Crystal & Symmetry & System & Theory & Remark & Electron work function [eV] & lab value \\
\hline
monoclinic MoP$_{4}$ (molybdenum tetraphosphide) & C2/c & (001) surface plane, 11.0-Å-thick slab & LDA & - & 5.28 & - \\
CaF2-type cobalt disilicide (111) & - & 15.4-Å-thick slab & GGA-PBEsol & - & 5.14 & CoSi2 (Fm-3m): work function 4.62 eV (polycrystal) \\
Ru (ruthenium) & - & film, in (111) orientation,, thickness ~11 Å, Ir replacing the outermost Ru atoms & GGA-PBE & - & 5.30 & - \\
rhombohedral HfNbCN (11$\bar{2}$0) & R3m & 7.9-Å-thick slab & rev-vdW-DF2 & - & 3.80 & - \\
ordered In$_{0.5}$Ga$_{0.5}$Te & - & V$_{In}^{0}$ defect (site 2 of 2) in a sheet, simulation box of 36 atoms & GGA-PBE & doubtful & 5.34 & - \\
TiS & P-6m2 & (11-20) surface, 11.2 Å film & LDA & - & 3.85 & - \\
monoclinic Fe$_{2}$Co$_{4}$Ni (100) & C2/m & 5.0-Å-thick slab & GGA-PBEsol & - & 4.69 & - \\
CrB-type nickel monoboride (001) & - & 7.5-Å-thick slab & GGA-PBEsol & - & 5.21 & - \\
trigonal TiCrSb$_{2}$ (10$\bar{1}$0) & P$\bar{3}$m1 & 10.5-Å-thick slab & GGA-PBEsol & - & 4.78 & - \\
FeCoB2 & P21/m & (010) surface, 7.5 Å film & GGA-PBE & - & 5.07 & - \\
tetragonal CoPtSi$_{4}$ (101) & P4/mmm & 12.8-Å-thick slab & LDA & - & 5.03 & - \\
orthorhombic TiSe (titanium monoselenide) & Pnma & (001) surface plane, 6.2-Å-thick slab & r²SCAN & - & 3.98 & - \\